Calculated properties

[HSE06 hybrid DFT] Ba2MgCd in P4/mmm: longitudinal speed of sound in a polycrystal = 2.884 km/s, transverse speed of sound in a polycrystal = 1.781 km/s, elastic Debye temperature = 170.0 K